Simulation summary

When Mg2YAu (Cmcm) is calculated with HSE (remark: doubtful: it includes the strain energy of another functional's geometry), the formation enthalpy is -0.53 eV atom⁻¹.
When β1-Cu3Al (Fm-3m, #225) is calculated with HSE, the density of states N(E) averaged over approximately EF ± 0.4 eV is 0.222 states/eV per atom.
We ran HSE on a Pd_{In}⁰ center (next to 12 Pd) in Pd7In3 intermetallic (C2/m, #12) (30 atoms/cell) and found that its density of states N(E) averaged over approximately EF ± 0.4 eV is 0.283 states/eV per atom.
When an Au_{Nb} center in C15 NbCr2 (Fd-3m, #227) (1 out of 8) is calculated with MS1, the density of states N(E) averaged over approximately EF ± 0.4 eV is 0.860 states/eV per atom.
We ran HISS on Pd10ZnAg (C2/m) and found that its mean atomic volume is 15.0 A^3/atom.
We ran MEAM (force field) on the (100) surface of MnFe7 intermetallic (Cmmm, #65) (4.2 Å thick film) and found that its surface formation energy is 2.40 J/m^2.
We ran LDA on Ag4Cu intermetallic (P4/mmm, #123) and found that its density of states N(E) averaged over approximately EF ± 0.2 eV is 0.284 states/eV per atom.
When an In_{V} center (site 1 of 2) in V4GaSiN2 (P-6m2, #187) (1 out of 16) is calculated with r²SCAN, the density of states N(E) averaged over approximately EF ± 0.4 eV is 0.699 states/eV per atom.
We ran GGA-PBEsol on a Bi_{Pb} center (site 2 of 3) in Pb6STe5 (P-3m1, #164) (1 out of 24) and found that its calculated largest eigenvalue gap in the neighborhood of the Fermi level is 0.436 eV and its calculated energy of the lowest unoccupied state relative to the highest occupied state is 0.000 eV.
We ran GGA-PBEsol on a Nb_{Mo}⁰ center in Hf2NbMo3 intermetallic (R-3m, #166) (24 atoms/cell) and found that its density of states N(E) averaged over approximately EF ± 0.4 eV is 0.770 states/eV per atom.
We ran B1WC on an In_{Sn} center in barium hafnium tin oxide (Ba3HfSn2O9) (P-3m1, #164) (1 out of 6) and found that its calculated largest eigenvalue gap in the neighborhood of the Fermi level is 3.912 eV and its calculated energy of the lowest unoccupied state relative to the highest occupied state is 0.000 eV.
We ran LDA on a V_{Cu}⁰ center in copper molybdenum selenide (Cu2MoSe4) (I-42m, #121) (35-atom cell, μi = μi(pure element)) and found that its formation energy E_f is 1.36 eV.
When the (10-10) surface of Ti2RuAl3 intermetallic (P63/mmc, #194) (8.8 Å thick film) is calculated with r²SCAN, the work function Φ is 3.97 eV.
We ran HSE on an Al_{Hg} center (site 4 of 4) in mercury zinc telluride (Hg4Zn3Te7) (Cm, #8) (1 out of 12) and found that its calculated largest eigenvalue gap in the neighborhood of the Fermi level is 0.457 eV and its calculated energy of the lowest unoccupied state relative to the highest occupied state is 0.000 eV.
When Ga6PAs5 (C2, #5) is calculated with r²SCAN, the formation enthalpy is -0.47 eV atom⁻¹.
We ran HSE on Y2MnAsO8 (I-4m2, #119) and found that its calculated largest eigenvalue gap in the neighborhood of the Fermi level is 3.244 eV, its calculated energy of the lowest unoccupied state relative to the highest occupied state is 3.244 eV and its max. atomic spin moment ms is 1.616 μB.
We ran r²SCAN+SOC on the (010) surface of TaNbMoP3 (Cm) (8.2 Å film) and found that its density of states N(E) averaged over approximately EF ± 0.2 eV is 0.687 states/eV per atom.
We ran HSE on the (10-10) surface of Sc3Pd2Ni (P-3m1) (11.8 Å film) and found that its calculated bandgap energy is 0.00 eV.
When the (11-20) surface of ordered In0.2Ga0.8P (R3m, #160) (3.9 Å thick film) is calculated with GGA-PBEsol, the surface formation energy is 0.64 J/m^2.
We ran GGA-PBEsol on thallium indium bismuth bromide (Tl2InBiBr6) (R3, #146) and found that its cell length a is 7.940 Å and its lattice parameter c is 20.70 Å.
When a (001)-oriented slab of Ni4Au2Sn7 intermetallic (thickness: approx. 8 Å, indexing: ordered cell) is calculated with GGA-PBEsol, the density of states N(E) averaged over approximately EF ± 0.2 eV is 0.633 states/eV per atom.
When a V_{Ca}⁰ center in isokite (CaMgPO4F) (32 atoms/cell) is calculated with PBEsol+SOC, the cell spin magnetic moment is 1.996 μB, the max. atomic spin moment ms is 0.264 μB and the maximum absolute local orbital moment is 0.002 μB.
We ran HSE on NaCu3Hg2Ge2S8 (C2) and found that its calculated bandgap energy is 1.33 eV.
When the (110) surface of titanium tantalum germanide (Ti2TaGe) (P4/mmm, #123) (7.0 Å thick film) is calculated with r²SCAN, the work function Φ is 4.48 eV.